Computed values

DFT-r2SCAN predicts that Th2 Zn17 [R$\bar{3}$m] has a mean Bader atomic volume of thorium of 23.6 Å3 and a mean Bader atomic volume of zinc of 15.0 Å3.
r2SCAN+rVV10 predicts that Ag1 Ce1 Fr1 S3 [Cmcm] has a formation energy from the elements of -1.53 eV per atom.
DFT-r2SCAN predicts that Ge1 La2 P3 Pd4 [P4mm] has a zz component of the Ge electric-field-gradient tensor in its principal axis system of 7.05 ×10²¹ V/m², an EFG asymmetry (Ge) of 0.00, a magnitude of C$_{Q}$(Ge) of 33.4 MHz and a highest pure quadrupole resonance frequency of germanium of 5.57 MHz.
DFT-r2SCAN predicts that Ce1 O2 Pm1 Te1 [I4mm] (remark: 4f levels left out) has a distance to the convex hull of 0.0 meV atom⁻¹, a mass density of 6.96 g/cm³, a total magnetic moment without the Pm 4f contribution of 1 μB per formula unit and an energy of formation including the spin-orbit interaction of -3.195 eV per atom.
DFT-r2SCAN gives Ni8 Pt2 Rh1 [C2/m] a bare plasma frequency ω$_{pl}$ of 4.93 eV, a Fermi velocity v$_{F}$ (rms) of 3.14 ×10⁵ m/s, a ρλ of 8.27 ×10⁻¹⁶ Ω m², a smallest principal plasma frequency of 4.80 eV, a maximum plasma energy ħω_p of 5.13 eV and a product of resistivity and electron mean free path along the most favourable axis of 7.75 ×10⁻¹⁶ Ω m².
DFT-r2SCAN gives Ge1 N2 Ti4 Zn1 [P$\bar{6}$m2] an intensity reflection coefficient at 450 nm of 48 %, an intensity reflection coefficient at 550 nm of 51 %, an intensity reflection coefficient at 633 nm of 53 % and an intensity reflection coefficient at 650 nm of 54 %.
DFT-r2SCAN predicts that Fe4 Mn1 Nb1 [F$\bar{4}$3m] has an interband ε$_{2}$ at 3 eV of 17 and an interband ε$_{2}$ at 5 eV of 9.6.
DFT-r2SCAN predicts that Ca2 Mg1 S4 Sc1 [P2/m] has a theoretical bandgap energy of 0.00 eV.
DFT-r2SCAN gives Ru1 Y5 [C2/m] a density of states at the Fermi level of 0.75 per eV per atom.
r2SCAN+U gives F6 Li1 Mo1 Pb1 [P$\bar{3}$1c] a magnitude of the spin contribution to the molybdenum magnetic moment in the presence of SOC of 1.75 μ_B and a net spin magnetisation including spin-orbit coupling of 3.00 μB per formula unit.
DFT-HSE06 gives 15R-ZnS [R3m] a theoretical min. direct gap of 3.43 eV and a theoretical SOC-corrected band gap of 3.41 eV. In experiments on ZnS (phase not stated), the band gap is 3.66 eV (300 K, direct). In experiments on ZnS (sphalerite, F-43m), the band gap is 3.6 eV (at Γ).
r2SCAN + SOC gives Ag1 Nb1 Rb2 Se4 [Fddd] a VB spin splitting of 0.00 meV, a valence-band spin-splitting coefficient α of 0.00 eV Å, a conduction band spin-splitting energy of 0.00 meV and a spin-splitting strength α in the conduction band of 0.00 eV Å.